Calculated properties

Calculations on monoclinic yttrium chloride YCl₃ in C2/m, monoclinic with PBE+D3(BJ) (remark: doubtful) yield a conduction-band effective mass of 1.20 m_e.
With AM05, we obtain for Ta3NbN4 in C2 (remark: doubtful) a conduction-band effective mass of 0.44 m_e.